DFT results

- elementary step AlH(CH3)2* → Al(CH3)2* + H* over Al/Ni-terminated NiAl(110) with 12.8 Al adatoms per nm², 0.94 nm² surface supercell: rev-vdW-DF2 (remark: the surface itself rearranges) d(Al–H) at the transition state for the bond being cleaved 2.89 angstrom, transition-state imaginary-mode wavenumber with immobile slab atoms, sign dropped 29 cm^-1, q_Bader(ads) at the TS -0.43 e, zero-point vibrational energy correction to the forward reaction barrier -0.05 eV
- reaction AlH(CH3)2Cl* + TaCl4* → Al(CH3)2Cl* + TaHCl4* on the Al-terminated Al3Ta(110) surface: rev-vdW-DF2 (remark: the barrier may be too low, as DFT didn't follow the whole path; a much lower path may exist) d(Al–H) at the transition state for the bond being cleaved 1.92 angstrom, d_TS(H-Ta), forming bond 2.56 angstrom, transition-state imaginary-mode wavenumber with immobile slab atoms, sign dropped 167 cm^-1, q_Bader(ads) at the TS -2.30 e, zero-point vibrational energy correction to the forward reaction barrier -0.03 eV